According to r2SCAN+rVV10, a self-trapped electron in KBiS2 [R-3m] (remark: no self-trapped carrier was found) has a self-trapping energy of 0.00 eV.